{"compound": "LaAuO₃", "space_group": "R3̄c, No. 167", "method": "DFT-HSE06", "calculated VBM–CBM gap [eV]": 0.0}